Compound & Space group & Theory & Result \\
\hline
La2Zn5Sn & Cmcm & r²SCAN & interband ε$_2$ at 0.5 eV 68; interband ε$_2$ at 0.75 eV 40; interband ε$_2$ at 1 eV 30; interband ε$_2$ at 1.25 eV 27; interband ε$_2$ at 1.5 eV 27; interband ε$_2$ at 2 eV 22 \\
IrNiCo$_2$ & I$\bar{4}$m2 & r²SCAN & interband ε$_2$ at 0.5 eV 78; interband ε$_2$ at 0.75 eV 58; interband ε$_2$ at 1 eV 51; interband ε$_2$ at 1.25 eV 38; interband ε$_2$ at 1.5 eV 37; interband ε$_2$ at 2 eV 29 \\
Rh3ZnIn2 & P4/mmm & r²SCAN & interband ε$_2$ at 0.5 eV 26; interband ε$_2$ at 0.75 eV 21; interband ε$_2$ at 1 eV 23; interband ε$_2$ at 1.25 eV 22; interband ε$_2$ at 1.5 eV 22; interband ε$_2$ at 2 eV 19 \\
ScCuSi2 & Cmcm & r²SCAN & interband ε$_2$ at 3 eV 15; interband ε$_2$ at 5 eV 9.2 \\
AlAu$_8$Ti$_2$ & Immm & r²SCAN & interband ε$_2$ at 3 eV 21; interband ε$_2$ at 5 eV 7.7 \\
La$_3$CaAs$_4$ & Pm$\bar{3}$m & r2SCAN+rVV10 & interband ε$_2$ at 3 eV 5.7; interband ε$_2$ at 5 eV 8.2 \\
A15 PdV$_3$ & Pm$\bar{3}$n & r²SCAN & interband ε$_2$ at 0.5 eV 127; interband ε$_2$ at 0.75 eV 73; interband ε$_2$ at 1 eV 58; interband ε$_2$ at 1.25 eV 55; interband ε$_2$ at 1.5 eV 50; interband ε$_2$ at 2 eV 35 \\
GaIrFe$_2$ & P4/mmm & r²SCAN & interband ε$_2$ at 3 eV 13; interband ε$_2$ at 5 eV 8.7 \\